Computed values

Formula, Symmetry, Method, Average volume per atom [A^3/atom]
Be2HgZnS4, Cm, GGA-PBEsol, 17.9
RbKAuBr4, Pmmm, vdW-DF3-opt1, 33.5